DFT results

crystal	symmetry	method	ΔEf [eV/atom]
Cs3AgCo2Cl8	P-3m1	r²SCAN+U+rVV10	-1.55
Rb2NaPbBr5	Cmc21	r²SCAN+rVV10	-1.62
Ag3GeS4	Pmn21	r2SCAN	-0.23
Pd4B	C2/c	r2SCAN	-0.25
GaV4Te8	F-43m	r²SCAN+rVV10	-0.53
Sr2PtH6	Cmce	r2SCAN	-0.67
RbTl3U2S6	C2/m	r²SCAN+rVV10	-1.25
BaCaPdAu	R3m	r2SCAN	-0.67
LaMnRhGe2	I-4m2	r2SCAN	-0.81
Zr2Zn16Ga	R3m	r2SCAN	-0.18
HfZrMnSi2	C2/m	r2SCAN	-0.78
SrSn3Sb4	Pnma	r²SCAN+rVV10	-0.34